{"compound": "rhombohedral GaTe (gallium telluride)", "space_group": "R-3m", "system": "+0.75% strain applied along the [11-20] axis", "method": "HSE06+D3(BJ)", "computed energy band gap [eV]": 0.5, "experimental value": "unstrained GaTe (monoclinic, C2/m): band gap 1.7 eV"}
{"compound": "hexagonal CaPt3Cu2 intermetallic", "space_group": "P6/mmm", "system": "fixed BaPt3Cu2 cell", "method": "HSE06", "computed energy band gap [eV]": 0.0}
{"compound": "orthorhombic SrZnInGe2 (strontium zinc indium germanide)", "space_group": "Imm2", "method": "HSE06", "computed energy band gap [eV]": 0.0}
{"compound": "triclinic AuSBr", "space_group": "P-1", "method": "r2SCAN-L", "computed energy band gap [eV]": 0.4}